Computed values

According to LDA, Ni2Ge (dinickel germanide) [#194] has a near-Fermi-level density of states (DOS, window half-width ≈ 0.2 eV) of 0.587 states/eV per atom.
According to LDA, La [Im-3m] (at 1 GPa) has a near-Fermi-level density of states (DOS, window half-width ≈ 0.2 eV) of 2.691 states/eV per atom and a Fermi velocity averaged over the Fermi surface of 3.343 10⁵ m/s.
At the PBE level, Ru [Im-3m] shows a near-Fermi-level density of states (DOS, window half-width ≈ 0.2 eV) of 1.910 states/eV per atom and a Fermi velocity averaged over the Fermi surface of 3.782 10⁵ m/s.
At the PBE level, InGaPSb [#160] shows a near-Fermi-level density of states (DOS, window half-width ≈ 0.2 eV) of 0.160 states/eV per atom and a Fermi velocity averaged over the Fermi surface of 3.631 10⁵ m/s.
According to PBE, Hf2Ti3N5 [#71] ((010)-plane biaxial strain: +3%) has a near-Fermi-level density of states (DOS, window half-width ≈ 0.2 eV) of 0.387 states/eV per atom.
According to PBE, VMoC2 [#123] (with the lattice vectors of TaMoC2) has a near-Fermi-level density of states (DOS, window half-width ≈ 0.2 eV) of 0.683 states/eV per atom and a Fermi velocity averaged over the Fermi surface of 4.573 10⁵ m/s.
According to PBEsol, layered perovskite Sr2MoO4 [I4/mmm] (at 2 GPa) has a near-Fermi-level density of states (DOS, window half-width ≈ 0.2 eV) of 0.345 states/eV per atom.
At the PBE+D3(BJ) level, CdHgAsF [#187] shows a near-Fermi-level density of states (DOS, window half-width ≈ 0.2 eV) of 0.154 states/eV per atom and a Fermi velocity averaged over the Fermi surface of 5.967 10⁵ m/s.
At the SCAN level, AlPtCu2 [P2/m] shows a near-Fermi-level density of states (DOS, window half-width ≈ 0.2 eV) of 0.302 states/eV per atom and a Fermi velocity averaged over the Fermi surface of 7.159 10⁵ m/s.
According to PBEsol+D3(BJ), fcc cadmium has a near-Fermi-level density of states (DOS, window half-width ≈ 0.2 eV) of 0.345 states/eV per atom, a Voigt–Reuss–Hill shear modulus of 5.41 GPa, a modulus of elasticity (Hill average) of 15.85 GPa, an elastic stiffness coefficient c11 of 107.2 GPa, an elastic stiffness coefficient c12 of 58.05 GPa and an elastic stiffness coefficient c44 of 0.44 GPa. In experiments on Cd (P63/mmc), the Young's modulus is 60 GPa (293 K). In experiments on Cd (hcp, P63/mmc), the shear modulus is 25 GPa (300 K, approximate).
According to r2SCAN+D3(BJ), TaHf3N4 [#166] (P = 1.5 GPa) has a near-Fermi-level density of states (DOS, window half-width ≈ 0.2 eV) of 0.330 states/eV per atom.
At the RPBE level, Ag2CuSn [#187] (with the lattice vectors of Pd2CuSn) shows a near-Fermi-level density of states (DOS, window half-width ≈ 0.2 eV) of 0.432 states/eV per atom.
According to PBEsol, Ni4N [P-43m] has a near-Fermi-level density of states (DOS, window half-width ≈ 0.2 eV) of 0.925 states/eV per atom.
According to WC, HfTaN2 [#187] has a near-Fermi-level density of states (DOS, window half-width ≈ 0.2 eV) of 0.315 states/eV per atom and a Fermi velocity averaged over the Fermi surface of 5.029 10⁵ m/s.
At the PBE level, Ni4SiV3 [Pm] shows a near-Fermi-level density of states (DOS, window half-width ≈ 0.2 eV) of 1.058 states/eV per atom, a spin polarisation near the Fermi level of -4.26 % and a maximum site-projected spin moment of 0.782 μ_B.
According to vdW-DF-cx, YHg [Pm-3m] (-1% biaxial strain in the (001) plane) has a near-Fermi-level density of states (DOS, window half-width ≈ 0.2 eV) of 1.173 states/eV per atom, a Fermi velocity averaged over the Fermi surface of 3.076 10⁵ m/s, a strain energy of 1.162 meV/atom and an average in-plane normal stress (+ tensile, − compressive) of -0.653 GPa.
According to LDA (VWN), 3R-tantalum disulfide has a near-Fermi-level density of states (DOS, window half-width ≈ 0.2 eV) of 0.745 states/eV per atom and a Fermi velocity averaged over the Fermi surface of 2.778 10⁵ m/s.
At the r2SCAN+rVV10 level, WTiSSe3 [#156] ((0001)-plane biaxial strain: -3%) shows a near-Fermi-level density of states (DOS, window half-width ≈ 0.2 eV) of 0.186 states/eV per atom.
According to revPBE, TiTaSi2 [#187] (+2.4% [001] uniaxial strain) has a near-Fermi-level density of states (DOS, window half-width ≈ 0.2 eV) of 0.463 states/eV per atom and a Fermi velocity averaged over the Fermi surface of 5.998 10⁵ m/s.
At the PBE level, Ti3MoSi3Ge [#6] ((001)-plane biaxial strain: +1.5%) shows a near-Fermi-level density of states (DOS, window half-width ≈ 0.2 eV) of 0.659 states/eV per atom, a strain energy of 5.037 meV/atom and an average in-plane normal stress (+ tensile, − compressive) of 3.467 GPa.
At the SCAN level, CdGeN2 (cadmium germanium nitride) [#156] shows a near-Fermi-level density of states (DOS, window half-width ≈ 0.2 eV) of 0.098 states/eV per atom.
According to PBEsol, TaVO4 [#65] (with the lattice vectors of TaNbO4) has a near-Fermi-level density of states (DOS, window half-width ≈ 0.2 eV) of 0.504 states/eV per atom, a spin polarisation near the Fermi level of 82.50 % and a maximum site-projected spin moment of 1.602 μ_B.
At the LAK level, NbMn2Al [#225] shows a near-Fermi-level density of states (DOS, window half-width ≈ 0.2 eV) of 0.585 states/eV per atom, a Fermi velocity averaged over the Fermi surface of 4.200 10⁵ m/s, a spin polarisation near the Fermi level of -2.39 % and a maximum site-projected spin moment of 3.630 μ_B.
At the LDA level, Ta2Nb3N5 [#166] shows a near-Fermi-level density of states (DOS, window half-width ≈ 0.2 eV) of 0.462 states/eV per atom.
According to PBEsol, NiCu2Zn [P4/mmm] (-3% uniaxial strain along [001]) has a near-Fermi-level density of states (DOS, window half-width ≈ 0.2 eV) of 0.280 states/eV per atom, a Fermi velocity averaged over the Fermi surface of 6.550 10⁵ m/s, a strain energy of 3.919 meV/atom and a σ (uniaxial, tension positive) of -3.432 GPa.
According to WC, YAg2 [#191] (with the lattice vectors of YGa2) has a near-Fermi-level density of states (DOS, window half-width ≈ 0.2 eV) of 0.716 states/eV per atom and a Fermi velocity averaged over the Fermi surface of 4.931 10⁵ m/s.
According to PBE, TiVO4 [#119] ((001)-plane biaxial strain: +2.4%) has a near-Fermi-level density of states (DOS, window half-width ≈ 0.2 eV) of 0.574 states/eV per atom, a spin polarisation near the Fermi level of 94.64 %, a maximum site-projected spin moment of 0.968 μ_B, a strain energy of 10.77 meV/atom and an average in-plane normal stress (+ tensile, − compressive) of 6.590 GPa.
According to PBEsol, LiCu3 [#139] ((110)-plane biaxial strain: -1.5%) has a near-Fermi-level density of states (DOS, window half-width ≈ 0.2 eV) of 0.305 states/eV per atom and a Fermi velocity averaged over the Fermi surface of 8.865 10⁵ m/s.
At the PBE+D3(BJ) level, B1 silver fluoride (remark: doubtful) shows a near-Fermi-level density of states (DOS, window half-width ≈ 0.2 eV) of 0.169 states/eV per atom.
At the PBE level, B2 CoAl [Pm-3m] (at 5 GPa) shows a near-Fermi-level density of states (DOS, window half-width ≈ 0.2 eV) of 0.423 states/eV per atom and a Fermi velocity averaged over the Fermi surface of 3.184 10⁵ m/s.
According to PBE, TaNbIr2 [P4/mmm] has a near-Fermi-level density of states (DOS, window half-width ≈ 0.2 eV) of 0.774 states/eV per atom.
At the r2SCAN level, Sn2CGe [P3m1] (+1% uniaxial strain along [0001]) shows a near-Fermi-level density of states (DOS, window half-width ≈ 0.2 eV) of 0.200 states/eV per atom and a Fermi velocity averaged over the Fermi surface of 3.978 10⁵ m/s.